Within HSE06 on r2SCAN geometries, a Zn atom (bonded to 5 O; 3.92 Å from the defect) at an O vacancy holding one H (charge -1; as H on metal; the missing O was bonded to 1 In and 3 Zn; nearest metals Zn at 1.8 Å, Zn at 2.2 Å, In at 2.3 Å, Zn at 2.5 Å and Zn at 3.1 Å) in amorphous indium-zinc oxide (1:5 In:Zn) (remark: such values missed their lab check; a learned potential made the glass; it may ionize in a larger cell; metals trap two of the electrons, and in HSE06 such forms are almost never as stable as charge +1) is found to have a ⁶⁷Zn quadrupolar coupling constant C_Q of 31.4 MHz.
Within LAK on r2SCAN geometries, a Zn atom (bonded to 5 O; to 4 O without the defect; 2.72 Å from the defect) at an O vacancy holding two H (charge +2; as one H on metal and a hydroxyl; the missing O was bonded to 2 In, 1 Ga and 1 Zn; nearest metals Ga at 1.7 Å, Zn at 2.2 Å, In at 2.3 Å, In at 2.3 Å and In at 3.7 Å) in a-InGaZnO4 (cooling rate 270 K/ps) (remark: such values missed their lab check; a learned potential made the glass) is found to have a ⁶⁷Zn quadrupolar coupling constant C_Q of 24.0 MHz.
Within HSE06 on r2SCAN geometries, a Zn atom (neighbours O at 1.90, 1.98 and 2.15 Å; H at 1.62 Å; nearest metal Ga at 2.63 Å; 1.62 Å from the defect) at an O vacancy holding one H (charge -1; as H on metal; the missing O was bonded to 2 In, 1 Ga and 1 Zn; nearest metals In at 2.1 Å, Zn at 2.1 Å, Ga at 2.1 Å, In at 2.2 Å and Zn at 3.3 Å) in In-Ga-Zn oxide (amorphous, 2:1:3 metal atomic ratio) (remark: such values missed their lab check; a learned potential made the glass; metals trap two of the electrons, and in HSE06 such forms are almost never as stable as charge +1; includes a lasting rearrangement of the glass) is found to have a ⁶⁷Zn quadrupolar coupling constant C_Q of 27.3 MHz and an EFG asymmetry parameter η of 0.52.
Within r2SCAN with semicore states, a Zn atom (bonded to 4 O at 1.90 to 2.04 Å) in In-Ga-Zn oxide (amorphous, 1:1:2 metal atomic ratio) (quenched structure 2, no defects) (remark: such values missed their lab check; a learned potential made the glass; the sign means little, as η is near 1) is found to have a ⁶⁷Zn quadrupolar coupling constant C_Q of 17.7 MHz.
Within r2SCAN with semicore states, a Zn atom (bonded to 4 O at 1.93 to 2.01 Å) in In-Ga-Zn oxide (amorphous, 4:2:3 metal atomic ratio) (quenched structure 1, no defects) (remark: such values missed their lab check; a learned potential made the glass; the sign means little, as η is near 1) is found to have a ⁶⁷Zn quadrupolar coupling constant C_Q of -14.2 MHz.
A Zn atom (bonded to 4 O at 1.89 to 2.45 Å) in amorphous gallium-zinc oxide (1:2 Ga:Zn) (quenched structure 1, no defects) was studied in r2SCAN with semicore states (remark: such values missed their lab check; a learned potential made the glass), where its ⁶⁷Zn quadrupolar coupling constant C_Q equals 38.4 MHz.
A Zn atom (bonded to 4 O; 3.50 Å from the defect) at an O vacancy (charge 0; the missing O was bonded to 1 In, 1 Ga and 1 Zn; nearest metals Ga at 1.7 Å, In at 1.8 Å, Zn at 2.5 Å, Zn at 3.3 Å and Zn at 3.5 Å) in In-Ga-Zn oxide (amorphous, 1:3:6 metal atomic ratio) was studied in r2SCAN meta-GGA (remark: such values missed their lab check; a learned potential made the glass), where its ⁶⁷Zn quadrupolar coupling constant C_Q equals 22.8 MHz and its EFG asymmetry parameter η equals 0.40.
Within r2SCAN meta-GGA, a Zn atom (bonded to 4 O and 1 H; to 4 O without the defect; 1.74 Å from the defect) at an O vacancy holding one H (charge -1; as H on metal; the missing O was bonded to 1 In and 3 Zn; nearest metals Zn at 1.8 Å, Zn at 2.1 Å, In at 2.2 Å, Zn at 2.4 Å and Zn at 3.3 Å) in amorphous In-Zn oxide (In:Zn = 1:1) (remark: such values missed their lab check; a learned potential made the glass; it may ionize in a larger cell; metals trap two of the electrons, and in HSE06 such forms are almost never as stable as charge +1) is found to have a ⁶⁷Zn quadrupolar coupling constant C_Q of 15.0 MHz and an EFG asymmetry parameter η of 0.38.
Within r2SCAN meta-GGA, a Zn atom (bonded to 4 O; 2.74 Å from the defect) at interstitial H (charge +1; as a hydroxyl; nearest metals In at 2.6 Å, In at 2.7 Å, Zn at 2.7 Å, Zn at 2.8 Å and Zn at 3.0 Å) in In-Ga-Zn oxide (amorphous, 2:1:2 metal atomic ratio) (remark: such values missed their lab check; a learned potential made the glass) is found to have a ⁶⁷Zn quadrupolar coupling constant C_Q of 38.5 MHz and an EFG asymmetry parameter η of 0.20.
A Zn atom (bonded to 5 O; to 4 O without the defect; 3.91 Å from the defect) at an O vacancy (charge 0; the missing O was bonded to 1 In, 1 Ga and 1 Zn; nearest metals Zn at 1.5 Å, Ga at 1.6 Å, In at 2.5 Å, Ga at 3.1 Å and Ga at 3.1 Å) in amorphous In-Ga-Zn oxide (In:Ga:Zn = 1:3:2) was studied in r2SCAN meta-GGA (remark: such values missed their lab check; a learned potential made the glass; the sign means little, as η is near 1), where its ⁶⁷Zn quadrupolar coupling constant C_Q equals -10.1 MHz and its EFG asymmetry parameter η equals 0.98.
A Zn atom (bonded to 4 O; 3.60 Å from the defect) at an O vacancy holding one H (charge +1; as H on metal; the missing O was bonded to 3 In and 1 Zn; nearest metals Zn at 1.9 Å, In at 2.2 Å, In at 2.4 Å, In at 2.6 Å and In at 3.5 Å) in In-Ga-Zn oxide (amorphous, 2:1:1 metal atomic ratio) was studied in HSE06 on r2SCAN geometries (remark: such values missed their lab check; a learned potential made the glass), where its ⁶⁷Zn quadrupolar coupling constant C_Q equals 24.6 MHz.
Within r2SCAN with semicore states, a Zn atom (bonded to 4 O at 1.94 to 2.15 Å) in In-Ga-Zn oxide (amorphous, 10:1:1 metal atomic ratio) (quenched structure 2, no defects) (remark: such values missed their lab check; a learned potential made the glass) is found to have a ⁶⁷Zn quadrupolar coupling constant C_Q of 39.6 MHz.